First-principles data

Calculations on tetragonal VCuAl (I4mm) (in the unit cell of TaCuAl) with WC yield a density of states N(E) averaged over approximately E_F ± 0.2 eV of 0.663 states/eV per atom and an average electron speed at the Fermi level of 2.909 10⁵ m/s.